* TiNbC2 (P-6m2): PBE (remark: without LO-TO splitting) highest phonon wavenumber at q = 0 (without LO–TO splitting) 676 1/cm
* tetragonal YAu2 (No. 139), in the ScAu2 lattice: r²SCAN (remark: without LO-TO splitting) highest phonon wavenumber at q = 0 (without LO–TO splitting) 213 1/cm